r²SCAN+rVV10 gives bismuth selenide (Bi₈Se₇) in P3̄m1 an average phonon frequency of the Bi atoms of 73 cm⁻¹ and an average phonon frequency of the Se atoms of 116 cm⁻¹. HSE06 predicts that BiSb₇Te₁₂ in C2/m has a carrier concentration n = p in the undoped material at 300 K of 1.5e+14 cm⁻³, a carrier concentration n = p in the undoped material at 600 K of 1e+17 cm⁻³ and a carrier concentration n = p in the undoped material at 900 K of 1.8e+18 cm⁻³.